At the DFT-r2SCAN level, OZn (P63mc, no. 186) (B4 structure, fully relaxed (pure) shear in the (10-10)[-12-10] system) shows a Cauchy shear stress τ under 1.4% shear deformation of 0.58 GPa, a Cauchy shear stress τ under 3.5% shear deformation of 1.40 GPa, a Cauchy shear stress τ under 7% shear deformation of 2.77 GPa, a Cauchy shear stress τ under 10.5% shear deformation of 4.03 GPa, a Cauchy shear stress τ under 14% shear deformation of 5.15 GPa and a Cauchy shear stress τ under 17.5% shear deformation of 6.07 GPa.
According to DFT-r2SCAN, LiO3Ta (R3c, no. 161) (structure type LiNbO3, shear plane (0001), shear direction [2-1-10], other σ_ij = 0) has a Cauchy shear stress τ under 1.4% shear deformation of 1.38 GPa, a Cauchy shear stress τ under 3.5% shear deformation of 3.41 GPa, a Cauchy shear stress τ under 7% shear deformation of 6.42 GPa, a Cauchy shear stress τ under 10.5% shear deformation of 8.66 GPa, a Cauchy shear stress τ under 12.2% shear deformation of 9.39 GPa and a Cauchy shear stress τ under 14% shear deformation of 9.67 GPa.
According to DFT-r2SCAN, NTi (Fm-3m, no. 225) (pure shear stress on the (110) plane in the [001] direction) (remark: past the first instability in r2SCAN) has a Cauchy shear stress τ under 31.5% shear deformation of 56.8 GPa, a Cauchy shear stress τ under 35% shear deformation of 60.9 GPa, a Cauchy shear stress τ under 38.5% shear deformation of 63.2 GPa, a Cauchy shear stress τ under 42% shear deformation of 62.2 GPa and a Cauchy shear stress τ under 45.5% shear deformation of 59.7 GPa.
According to DFT-r2SCAN, MgO (Fm-3m) (in shear on (001) along [100], other stresses relaxed) has a Cauchy shear stress τ under 21% shear deformation of 28.9 GPa, a Cauchy shear stress τ under 24.5% shear deformation of 29.7 GPa, a Cauchy shear stress τ under 26.2% shear deformation of 29.0 GPa and a Cauchy shear stress τ under 28% shear deformation of 27.8 GPa.
According to RPBE, AsGa (F-43m, no. 216) (pure shear stress on the (001) plane in the [110] direction) has a Cauchy shear stress τ under 21% shear deformation of 8.13 GPa, a Cauchy shear stress τ under 24.5% shear deformation of 8.71 GPa, a Cauchy shear stress τ under 28% shear deformation of 8.85 GPa, a Cauchy shear stress τ under 29.8% shear deformation of 8.74 GPa and a Cauchy shear stress τ under 31.5% shear deformation of 8.20 GPa.
According to DFT-PBEsol, NiSi (Pnma, no. 62) (MnP-type, b < a < c, (001)[010] shear, all other stress components relaxed) (remark: not well converged with the k-mesh, so an early peak may not be real) has a Cauchy shear stress τ under 12.2% shear deformation of 7.47 GPa and a Cauchy shear stress τ under 14% shear deformation of 7.35 GPa.
At the DFT-PBEsol level, B2Zr (P6/mmm, no. 191) (structure type AlB2, shear plane (10-11), shear direction [-12-10], other σ_ij = 0) shows a Cauchy shear stress τ under 21% shear deformation of 43.8 GPa, a Cauchy shear stress τ under 24.5% shear deformation of 46.8 GPa, a Cauchy shear stress τ under 26.5% shear deformation of 47.4 GPa, a Cauchy shear stress τ under 28% shear deformation of 47.2 GPa, a Cauchy shear stress τ under 28.9% shear deformation of 46.5 GPa and a Cauchy shear stress τ under 29.8% shear deformation of 45.1 GPa.
At the DFT-r2SCAN level, a periodically ordered alloy containing 1 As_N per 8 N lattice sites in AlN (P63mc, no. 186) (B4 parent lattice, cell formula Al8N7As, cell symmetry P3m1, total charge 0, shear plane (10-10), shear direction [-12-10], all other stresses zero) shows a Cauchy shear stress τ under 17.5% shear deformation of 12.9 GPa, a Cauchy shear stress τ under 19.2% shear deformation of 12.8 GPa, a Cauchy shear stress τ under 21% shear deformation of 12.8 GPa, a Cauchy shear stress τ under 24.5% shear deformation of 13.2 GPa and a Cauchy shear stress τ under 28% shear deformation of 13.0 GPa.
At the RPBE level, CoSi2 (Fm-3m, no. 225) (fluorite phase, (001)[110] shear deformation with the remaining strain components free to relax) shows a Cauchy shear stress τ under 1.4% shear deformation of 1.21 GPa, a Cauchy shear stress τ under 3.5% shear deformation of 2.99 GPa, a Cauchy shear stress τ under 7% shear deformation of 5.69 GPa and a Cauchy shear stress τ under 10.5% shear deformation of 7.51 GPa.
At the DFT-r2SCAN level, Al (Fm-3m, no. 225) (pure shear stress on the (111) plane in the [11-2] direction) (remark: past the first instability in r2SCAN) shows a Cauchy shear stress τ under 17.5% shear deformation of 4.09 GPa, a Cauchy shear stress τ under 19% shear deformation of 4.15 GPa, a Cauchy shear stress τ under 21% shear deformation of 4.07 GPa and a Cauchy shear stress τ under 24.5% shear deformation of 3.64 GPa.
According to DFT-PBEsol, Ga2O3 (C2/m, no. 12) (monoclinic β-gallia structure with a > c > b and β = 104°, sheared along [010] on (001), all other stresses zero) has a Cauchy shear stress τ under 1.4% shear deformation of 0.67 GPa, a Cauchy shear stress τ under 3.5% shear deformation of 1.64 GPa, a Cauchy shear stress τ under 7% shear deformation of 3.06 GPa, a Cauchy shear stress τ under 8.8% shear deformation of 3.58 GPa, a Cauchy shear stress τ under 10.5% shear deformation of 3.79 GPa and a Cauchy shear stress τ under 11.4% shear deformation of 3.66 GPa.
At the DFT-r2SCAN level, LiNbO3 (R3c) (LiNbO3-type structure, in shear on (01-12) along [0-111], other stresses relaxed) shows a Cauchy shear stress τ under 1.4% shear deformation of 1.07 GPa, a Cauchy shear stress τ under 3.5% shear deformation of 2.79 GPa, a Cauchy shear stress τ under 7% shear deformation of 5.51 GPa, a Cauchy shear stress τ under 10.5% shear deformation of 8.04 GPa, a Cauchy shear stress τ under 14% shear deformation of 10.1 GPa and a Cauchy shear stress τ under 15.8% shear deformation of 10.5 GPa.
According to RPBE, La2O3 (P-3m1, no. 164) (A-type structure, in shear on (11-20) along [0001], other stresses relaxed) (remark: the indices depend on the axes' setting, which may be turned 180° about c from the usual one) has a Cauchy shear stress τ under 1.4% shear deformation of 0.24 GPa, a Cauchy shear stress τ under 3.5% shear deformation of 0.62 GPa, a Cauchy shear stress τ under 7% shear deformation of 1.33 GPa, a Cauchy shear stress τ under 10.5% shear deformation of 2.03 GPa, a Cauchy shear stress τ under 14% shear deformation of 2.66 GPa and a Cauchy shear stress τ under 17.5% shear deformation of 3.18 GPa.
At the DFT-r2SCAN level, Au (Fm-3m) (in shear on (001) along [110], other stresses relaxed) shows a Cauchy shear stress τ under 1.4% shear deformation of 0.33 GPa, a Cauchy shear stress τ under 3.5% shear deformation of 0.82 GPa and a Cauchy shear stress τ under 7% shear deformation of 1.35 GPa.
According to DFT-PBEsol, Si2W (I4/mmm, no. 139) (C11b-type, sheared along [1-11] on the (110) plane, remaining stresses relaxed to zero) has a Cauchy shear stress τ under 1.4% shear deformation of 2.75 GPa, a Cauchy shear stress τ under 3.5% shear deformation of 6.79 GPa, a Cauchy shear stress τ under 7% shear deformation of 13.1 GPa, a Cauchy shear stress τ under 10.5% shear deformation of 18.4 GPa, a Cauchy shear stress τ under 14% shear deformation of 22.8 GPa and a Cauchy shear stress τ under 17.5% shear deformation of 26.1 GPa.
According to DFT-PBEsol, Cu (Fm-3m, no. 225) (pure shear stress on the (110) plane in the [1-10] direction) has a Cauchy shear stress τ under 1.4% shear deformation of 0.43 GPa, a Cauchy shear stress τ under 3.5% shear deformation of 1.04 GPa, a Cauchy shear stress τ under 7% shear deformation of 1.90 GPa, a Cauchy shear stress τ under 10.5% shear deformation of 2.46 GPa, a Cauchy shear stress τ under 12.2% shear deformation of 2.61 GPa and a Cauchy shear stress τ under 14% shear deformation of 2.65 GPa.